Computed values

Within r²SCAN, a regular Al-O bond near the interface of Al2O3 on GaN(0001) (1.6 Å into the amorphous Al2O3 from interface 1, the Ga face, (0001), of GaN against Al2O3, total charge 0, reaction: among the atoms of Al-O + H2, a step that breaks Ga-O, O-Al and H-H and forms Ga-H and O-H) (remark: one path at one site in one model; not checked against measurements) is found to have a relative energy of the initial state (zero: separated neutral site and H₂ gas molecule) of 0.86 eV and an EFS relative to neutral site + H₂(g) of 1.36 eV.
Within r²SCAN, Pca2₁ ZrO₂ with Sc on 3.12% and Nb on 3.12% of the cation sites (mechanically free, single Zr₃₀ScNbO₆₄ SQS, monodomain, long axis as 1, polarization as 3, sign of P taken from the fluorite reference) (remark: not checked against measurements) is found to have an elastic constant C11 of 345 GPa, an elastic constant C22 of 384 GPa, an elastic constant C33 of 378 GPa, an elastic constant C23 of 124 GPa, an elastic constant C13 of 98 GPa and an elastic constant C12 of 130 GPa.
a 6-atom Ir cluster on the bare RuO₂(110) surface (no reaction with the surface) was studied in RPBE (remark: the same calculation in r2SCAN+rVV10 missed its lab check; the slab's magnetism may be an artefact), where its energy of the heaped or upright form less the flat-lying form equals -0.57 eV.
Within r2SCAN-D4//ωB97X-D3(BJ), the process HfBr(g) + e⁻ → Hf(g) + Br⁺(g) + 2e⁻ (remark: not checked against measurements; includes a large, rough spin-orbit shift; an atom's spin-orbit lowering may be too small) is found to have a thermochemical threshold at 0 K of 16.23 eV.